{"formula": "Nb2Mo3Si10", "sg": "Fmmm", "case": "(001) surface, 11.4 Å film", "xc": "r²SCAN", "γ_surf [J m-2]": 2.03}
{"formula": "InAl2As3", "sg": "Pmn21", "case": "(100) surface, 8.2 Å film", "xc": "LDA", "remark": "doubtful: it includes the strain energy of another functional's geometry", "γ_surf [J m-2]": 0.77}
{"formula": "Pb3SSeTe(100)", "sg": "C2/m, monoclinic", "case": "13.0 Å slab", "xc": "optB86b-vdW", "remark": "doubtful: it includes the strain energy of another functional's geometry", "γ_surf [J m-2]": 0.49}
{"formula": "Nb6WMo5(001)", "sg": "Immm, orthorhombic", "case": "20.3 Å slab", "xc": "r²SCAN", "γ_surf [J m-2]": 2.71}
{"formula": "BiGaO3", "sg": "Pcca", "case": "(001) surface, 14.9 Å film", "xc": "PET-OMat-S+D3(BJ) (machine-learned potential)", "γ_surf [J m-2]": 1.44}
{"formula": "PbF3(001)", "sg": "Fm-3m, cubic", "case": "13.5 Å slab", "xc": "HSE", "γ_surf [J m-2]": 0.17}
{"formula": "Hf5RuRh4", "sg": "P4/mmm", "case": "(110) surface, 9.3 Å film", "xc": "LDA", "remark": "doubtful: it includes the strain energy of another functional's geometry", "γ_surf [J m-2]": 2.10}
{"formula": "CoCuInBi(110)", "sg": "Pmc2_1, orthorhombic", "case": "16.1 Å slab", "xc": "r²SCAN", "remark": "doubtful: it includes the strain energy of another functional's geometry", "γ_surf [J m-2]": 0.35}
{"formula": "Cd3O2S(010)", "sg": "Cc, monoclinic", "case": "5.7 Å slab", "xc": "r²SCAN+rVV10", "remark": "doubtful: it includes the strain energy of another functional's geometry", "γ_surf [J m-2]": 0.73}
{"formula": "CaAu2Si2(100)", "sg": "I4/mmm, tetragonal", "case": "10.8 Å slab", "xc": "TM", "remark": "doubtful: it includes the strain energy of another functional's geometry", "γ_surf [J m-2]": 1.19}
{"formula": "Cd5SSe4", "sg": "I-4m2", "case": "(100) surface, 6.4 Å film", "xc": "r²SCAN", "γ_surf [J m-2]": 0.41}
{"formula": "Nb4VIr5(110)", "sg": "P4/mmm, tetragonal", "case": "6.0 Å slab", "xc": "HSE", "remark": "doubtful: it includes the strain energy of another functional's geometry", "γ_surf [J m-2]": 3.06}
{"formula": "Ni2CuIn2", "sg": "P3m1", "case": "(11-20) surface, 6.3 Å film", "xc": "SevenNet-0 (machine-learned potential)", "γ_surf [J m-2]": 0.92}
{"formula": "Tl3Cd2I7", "sg": "Pbam", "case": "(010) surface, 22.1 Å film", "xc": "LDA", "remark": "doubtful: it includes the strain energy of another functional's geometry", "γ_surf [J m-2]": 0.23}
{"formula": "WPtAu", "sg": "P4/nmm", "case": "(101) surface, 8.1 Å film", "xc": "r²SCAN+rVV10", "remark": "doubtful: it includes the strain energy of another functional's geometry", "γ_surf [J m-2]": 2.28}
{"formula": "MgSc2Ge2(100)", "sg": "P4/mbm, tetragonal", "case": "13.9 Å slab", "xc": "LDA", "remark": "doubtful: it includes the strain energy of another functional's geometry", "γ_surf [J m-2]": 1.57}
{"formula": "ZrCoSi(100)", "sg": "P4/nmm, tetragonal", "case": "16.7 Å slab", "xc": "r²SCAN+rVV10", "γ_surf [J m-2]": 2.69}
{"formula": "BaPd2Ga(10-10)", "sg": "P6_3/mmc, hexagonal", "case": "7.6 Å slab", "xc": "MACE-MPA-0 (machine-learned potential)", "γ_surf [J m-2]": 0.90}
{"formula": "Tl2HgGeTe4(100)", "sg": "I-42m, tetragonal", "case": "4.2 Å slab", "xc": "MACE-MPA-0 (machine-learned potential)", "γ_surf [J m-2]": 0.11}
{"formula": "ZnBi2O4(010)", "sg": "C2/m, monoclinic", "case": "8.5 Å slab", "xc": "BEEF-vdW", "remark": "doubtful: it includes the strain energy of another functional's geometry", "γ_surf [J m-2]": 0.59}
{"formula": "CsLuTe2(11-20)", "sg": "R-3m, rhombohedral", "case": "8.8 Å slab", "xc": "r²SCAN+SOC", "remark": "doubtful: it includes the strain energy of another functional's geometry", "γ_surf [J m-2]": 0.36}
{"formula": "V9Ir(100)", "sg": "C2/m, monoclinic", "case": "6.0 Å slab", "xc": "GGA-PBEsol", "γ_surf [J m-2]": 3.55}
{"formula": "Nb2Co2In(100)", "sg": "P4/mbm, tetragonal", "case": "10.5 Å slab", "xc": "vdW-DF", "remark": "doubtful: it includes the strain energy of another functional's geometry", "γ_surf [J m-2]": 2.02}
{"formula": "Rh4CoAl5", "sg": "P4/mmm", "case": "(101) surface, 11.6 Å film", "xc": "LDA", "remark": "doubtful: it includes the strain energy of another functional's geometry", "γ_surf [J m-2]": 3.15}